| compound | symmetry | functional | Be NQCC (absolute value) [MHz] | highest ν_NQR(Be) [MHz] | V_zz at the U nucleus [×10²¹ V/m²] | EFG asymmetry (U) |
|---|---|---|---|---|---|---|
| monoclinic CsBeUN3 | P2_1/m | DFT (r2SCAN) | 0.825 | 0.419 | 88.2 | 0.15 |